Calculated properties

We ran rev-vdW-DF2 on a neutral Ba vacancy in Ba2Bi2O2Te3 [C2/m] (27-atom cell, from the pure elements) (remark: doubtful: it includes the strain energy of another functional's geometry) and found that its formation energy is 6.72 eV.
When a (11-20)-oriented surface of Mg3Ni2In2 [R-3m, #166] (11.2 Å slab) is calculated with LDA, the work function is 4.35 eV.
We ran r²SCAN on Ti2TaCrN3 [C2/m] and found that its net magnetic moment is 0.15 μB/atom.
When Ru3PtGa4 [R-3m] is calculated with GAM (remark: doubtful: it includes the strain energy of another functional's geometry), the formation energy is -0.71 eV/atom.
We ran rMS-RPBEl on a (11-20)-oriented surface of CsNaPH [P3m1, #156] (10.2 Å slab) and found that its electron affinity is 1.37 eV.
When La8As3P3N [R-3m, #166] is calculated with GGA-PBEsol, the density of states within about 0.4 eV of the Fermi level is 0.570 states/eV per atom.
We ran r²SCAN on a (11-20)-oriented surface of BaLaPd2P2 [P-3m1, #164] (4.2 Å slab) and found that its mean distance to the nearest neighbour is 2.552 Å, its distance between the film's outermost nuclei is 2.474 Å and its shortest distance between two atoms is 2.309 Å.
We ran SevenNet-0 (machine-learned potential) on a N-for-O substitution in ScCuOS [R-3m, #166] (1 in every 8 substituted) and found that its substitution energy is 3.35 eV.